Calculated properties

According to r2SCAN+rVV10, a surface Rh atom (bonded to 9 Rh, and to W of the adsorbate; 0.2 Å above the adsorbate-free surface's top heavy atom) beside intact adsorbed WCl6 on bare Rh(111) slab (adsorbate coverage of 1.01 per nm²) (remark: at best metastable, as a reacted form is lower) has a smallest bonded Rh–Rh distance of 2.69 Å, a Rh-Rh bond length (max) of 2.84 Å and a Rh–W bond length to the adsorbate of 2.55 Å.